At the r²SCAN on r²SCAN+rVV10 geometries level, a surface Ru atom (bonded to 9 Ru, and to C of the adsorbate; level with the adsorbate-free surface's top heavy atom; one of 3 alike) beside the adsorbed product of the step Ru(dmbd)(CO)3 → C9H9O3Ru* + H* (Ru(dmbd)(CO)3 dissociates at a C-H bond of one of the diene's methyls; dmbd = 2,3-dimethylbutadiene) on bare Ru(0001) slab (surface concentration Γ = 0.99 nm⁻²) (remark: the product may have lower forms) shows an atoms-in-molecules (AIM) charge on Ru in the ground state of 0.05 e, a final-state partial charge on Ru from Bader analysis, including the charge of the core hole of -0.23 e and a spread of initial-state Ru 3d5/2 binding-energy shifts over like sites (maximum minus minimum) of 0.07 eV.